Computed values

Al2GaRu3(010) slab (space group Cmmm), 12.6 Å thick by HSE03 => N(E) within ~0.2 eV of EF 0.717 states/eV per atom
Ca6GePd2 (space group P-62m) by optB88-vdW => N(E) within ~0.2 eV of EF 0.685 states/eV per atom
MoPt2S12Sn2W (space group C2) by rev-vdW-DF2 => PtSnMoS6–PtSnWS6 mixing energy (P312 endmembers as reference) -0.496 meV atom⁻¹
Ag4Au5In3 (space group Cm), neutral In vacancy (next to 3 Ag, 5 Au and 4 In), periodic cell with 36 atoms by v2-sregTM => N(E) within ~0.4 eV of EF 0.280 states/eV per atom
C2Ge2Nb3Ti (space group P3m1), Ti-site Zr, on 1 of 4 sublattice sites by optB88-vdW => N(E) within ~0.4 eV of EF 0.469 states/eV per atom
AuBaSn (space group P63/mmc), Sn-site Pb, on 1 of 8 sublattice sites by r2SCAN+SOC => N(E) within ~0.4 eV of EF 0.773 states/eV per atom
NiRh (space group I41/amd) by PBEsol => calculated Eg 0.00 eV
AuNbTa (space group P4/nmm) by AM05 => N(E) within ~0.4 eV of EF 0.720 states/eV per atom
Cl4ErNa(001) slab (space group P2/c), 10.2 Å thick by PBEsol => IP 7.35 eV
AlCaCuZn (space group R3m) by r2SCAN => volume per atom 20.0 Å³/atom
Cd5Hg2MgSe8 (space group Cm) by PET-OMAD-S (machine-learned potential) => Hill-averaged shear modulus GH 13.73 GPa, Hill-averaged Young's modulus 37.71 GPa, maximum phonon frequency at Γ (simulation cell) 274.8 cm^-1, Cd3HgSe4–Mg3HgSe4 mixing energy (R3m endmembers as reference) 0.601 meV atom⁻¹, ν_VRH 0.374, aggregate compressional wave velocity VP 3.372 km/s
AsO6SbU (space group Cm), atomically thin sheet, 1-layer-thick film by HLE16 => calculated Eg 1.27 eV
Ba2CuNi(11-20) slab (space group R3m), 6.4 Å thick by SOGGA (remark: doubtful: it includes the strain energy of another functional's geometry) => surface energy per unit area 0.59 J/m2
wurtzite-derived Mg2N3Sb(100) slab, 15.4 Å thick by PBEsol => electron affinity 3.46 eV
Au5Ca8Pd (space group I-4), neutral interstitial N, pure-element reservoirs, 28-atom supercell by MS-B86bl (remark: doubtful: it includes the strain energy of another functional's geometry) => defect formation energy 0.00 eV
PtV11(001) slab (space group Immm), 6.2 Å thick by HSEsol => N(E) within ~0.2 eV of EF 0.964 states/eV per atom
eta2-AlCu, neutral Cu vacancy (site 1 of 3), Al-rich case, periodic cell with 30 atoms by PET-MAD-S 1.6 (machine-learned potential) => defect formation energy 0.78 eV
stannite-type Cu2HgSiTe4, Te-site Bi, on 1 of 16 sublattice sites by r2SCAN => ΔE_sub 1.13 eV
SrCaSn (space group F-43m), (110) surface, 16.3 Å film by HSEsol => electron affinity 2.71 eV
GaPt12Y3 (space group P4/mmm), neutral interstitial Pt, periodic cell with 32 atoms by r2SCAN+D3(BJ)-ATM => N(E) within ~0.4 eV of EF 0.539 states/eV per atom
Ag4Mg8Y (space group C2/m), Mg-site Li (12-fold site), on 1 of 16 sublattice sites by PBEsol => N(E) within ~0.4 eV of EF 0.500 states/eV per atom
AsGa7InP7 (space group Cm), neutral P antisite on the Ga site (site 3 of 4), pure-element reservoirs, 32-atom supercell by HSE06 (remark: doubtful: it includes the strain energy of another functional's geometry) => defect formation energy 3.16 eV
TaNbAs2 (space group Pc) by PBEsol+DMFT (remark: doubtful: differences from other cells or methods may come from unequal k-meshes, smearings or other settings) => quasiparticle mass renormalisation 1.048
Al7Ti3 (space group P-1), neutral Al antisite on the Ti site (next to 10 Al and 2 Ti), periodic cell with 30 atoms by r2SCAN => mean radial displacement of the defect's first coordination shell (positive outward) 0.000 angstrom, largest displacement of a host atom 0.096 angstrom